DFT results

Within DFT-r2SCAN, Ta4ZrC4 (tantalum zirconium carbide) (I4/m, no. 87) is found to have a density ρ of 12.57 g/cc, an average distance from each atom to its closest neighbor of 2.140 Å, a lattice parameter along the a axis of 7.170 Å, a c lattice constant of 4.436 Å and an average of the 5 shortest interatomic distances from the Ta site of 2.215 Å. Rb2VSeCl5 (I4mm, no. 107) was studied in DFT-HSE06, where its density ρ equals 3.049 g/cc, its average distance from each atom to its closest neighbor equals 2.578 Å, its lattice parameter along the a axis equals 7.273 Å, its c lattice constant equals 9.847 Å and its average of the 6 shortest interatomic distances from the V site equals 2.321 Å. Within DFT-r2SCAN, Cd4SnS5 (R-3m) is found to have a density ρ of 5.720 g/cc, an average distance from each atom to its closest neighbor of 2.751 Å, a lattice parameter along the a axis of 3.913 Å, a c lattice constant of 47.86 Å and an average of the 6 shortest interatomic distances from the Cd site of 2.742 Å. graţianite (MnBi2S4) (antiferromagnetic order between adjacent (001) planes) was studied in DFT-r2SCAN, where its density ρ equals 5.944 g/cc and its average distance from each atom to its closest neighbor equals 2.591 Å. Within HSE06+D3, Rn (P63/mmc, no. 194) is found to have a density ρ of 4.794 g/cc, an average distance from each atom to its closest neighbor of 4.773 Å, a lattice parameter along the a axis of 4.774 Å and a c lattice constant of 7.793 Å. CuGaSb (copper gallium antimonide) (I4mm, no. 107) was studied in r2SCAN+D3(BJ), where its density ρ equals 7.589 g/cc, its average distance from each atom to its closest neighbor equals 2.696 Å, its lattice parameter along the a axis equals 3.026 Å, its c lattice constant equals 12.18 Å and its average of the 13 shortest interatomic distances from the Ga site equals 3.048 Å. Sr2AlTaO6 (P4/mmm) (P4/mmm order with 33% unlike pairs) was studied in DFT-HSE06, where its density ρ equals 6.612 g/cc and its average distance from each atom to its closest neighbor equals 2.083 Å. BaMoAsO6 (P-31m, no. 162) was studied in DFT-r2SCAN, where its density ρ equals 5.159 g/cc, its average distance from each atom to its closest neighbor equals 1.996 Å, its lattice parameter along the a axis equals 5.063 Å and its c lattice constant equals 11.72 Å. Within DFT-PBEsol, AuCuSnTe3 (gold copper tin telluride) (P21/m, no. 11) is found to have a density ρ of 8.379 g/cc, an average distance from each atom to its closest neighbor of 2.708 Å, a lattice parameter along the a axis of 8.186 Å, a b-axis lattice constant of 4.287 Å, a c lattice constant of 8.646 Å and a conventional unit-cell parameter β of 95.40 °. Within DFT-PBEsol, Bi2YS4I (C2/m, no. 12) is found to have a density ρ of 6.260 g/cc, an average distance from each atom to its closest neighbor of 2.780 Å, a lattice parameter along the a axis of 12.95 Å, a b-axis lattice constant of 3.974 Å, a c lattice constant of 8.532 Å and a conventional unit-cell parameter β of 113.0 °. KHTeO3 (P-1, no. 2) was studied in DFT-r2SCAN, where its density ρ equals 3.630 g/cc, its average distance from each atom to its closest neighbor equals 1.671 Å, its lattice parameter along the a axis equals 5.601 Å, its b-axis lattice constant equals 6.586 Å, its c lattice constant equals 6.671 Å and its average of the 3 shortest interatomic distances from the Te site equals 1.910 Å. Within DFT-r2SCAN, TiV3In2Si2 (P3m1) is found to have a density ρ of 5.835 g/cc, an average distance from each atom to its closest neighbor of 2.500 Å, a lattice parameter along the a axis of 3.364 Å, a c lattice constant of 14.13 Å and an average of the 6 shortest interatomic distances from the Si site of 2.385 Å. Bi3O4Cl (P4/mmm) was studied in DFT-r2SCAN, where its density ρ equals 8.599 g/cc, its average distance from each atom to its closest neighbor equals 2.417 Å, its lattice parameter along the a axis equals 3.926 Å, its c lattice constant equals 9.099 Å and its average of the 20 shortest interatomic distances from the Cl site equals 3.601 Å. Within DFT-r2SCAN, Zn3SnSe2Te2 (R3m, no. 160) is found to have a density ρ of 6.555 g/cc, an average distance from each atom to its closest neighbor of 2.772 Å, a lattice parameter along the a axis of 4.019 Å, a c lattice constant of 39.56 Å and an average of the 6 shortest interatomic distances from the Zn site of 2.799 Å. Within DFT-r2SCAN, PbCd2Te3 (lead cadmium telluride) (C2/c, no. 15) is found to have a density ρ of 7.455 g/cc, an average distance from each atom to its closest neighbor of 3.049 Å, a lattice parameter along the a axis of 7.620 Å, a b-axis lattice constant of 13.24 Å, a c lattice constant of 7.619 Å and a conventional unit-cell parameter β of 109.2 °. Within DFT-r2SCAN, AgSnBi intermetallic (P42/mmc, no. 131) is found to have a density ρ of 8.788 g/cc and an average distance from each atom to its closest neighbor of 2.990 Å. PbVO3 (P21/m) (spins alternating (010) planes) was studied in DFT-r2SCAN, where its density ρ equals 6.843 g/cc and its average distance from each atom to its closest neighbor equals 1.881 Å. Within DFT-r2SCAN, MgHfSi2O7 (C2) is found to have a density ρ of 4.925 g/cc, an average distance from each atom to its closest neighbor of 1.702 Å, a lattice parameter along the a axis of 6.496 Å, a b-axis lattice constant of 8.404 Å, a c lattice constant of 4.713 Å and a conventional unit-cell parameter β of 103.6 °. Within DFT-r2SCAN, MnCu2Ga (F-43m) is found to have a density ρ of 8.091 g/cc, an average distance from each atom to its closest neighbor of 2.560 Å, a lattice parameter along the a axis of 5.912 Å and a d_min(Cu–any atom) of 2.560 Å. Within r2SCAN+D3(BJ), ScIn2Te4 (scandium indium telluride) (R-3m, no. 166) is found to have a density ρ of 5.475 g/cc, an average distance from each atom to its closest neighbor of 2.856 Å, a lattice parameter along the a axis of 4.327 Å, a c lattice constant of 44.06 Å and a mean distance between the Te site and its first-shell neighbors of 2.886 Å. Within DFT-r2SCAN, Ga5N3As2 (R3m, no. 160) is found to have a density ρ of 5.784 g/cc, an average distance from each atom to its closest neighbor of 2.071 Å, a lattice parameter along the a axis of 3.505 Å, a c lattice constant of 43.74 Å and an average of the 4 shortest interatomic distances from the As site of 2.338 Å. Sn2Cd3Se2Te3 (C2/m, no. 12) was studied in DFT-r2SCAN, where its density ρ equals 6.653 g/cc, its average distance from each atom to its closest neighbor equals 2.924 Å, its lattice parameter along the a axis equals 14.09 Å, its b-axis lattice constant equals 4.292 Å, its c lattice constant equals 10.49 Å and its conventional unit-cell parameter β equals 118.6 °. Experimentally, Fe2Si (phase not stated) has a density of 7 g/cm³. diiron silicide (Fe2Si) (P4/mmm, no. 123) (antiferromagnetic order between adjacent (110) planes) was studied in DFT-PBEsol, where its density ρ equals 7.478 g/cc and its average distance from each atom to its closest neighbor equals 2.354 Å. Ca3FeRuS8 (calcium iron ruthenium sulfide) (R3m, no. 160) was studied in DFT-r2SCAN, where its density ρ equals 3.092 g/cc, its average distance from each atom to its closest neighbor equals 2.297 Å, its lattice parameter along the a axis equals 6.339 Å, its c lattice constant equals 24.71 Å and its mean distance between the S site and its first-shell neighbors equals 2.151 Å.